Computed values

Q: What does DD-RSH-CAM give for substitutional Rh on the Si site in 4H-CSi [P6$_3$mc] (on the 2b site with 4 C neighbours at a mean 1.89 Å)?
A: The spectral width of the emission at T = 300 K (h⁺ capture, initial q = 0) is 0.41 eV.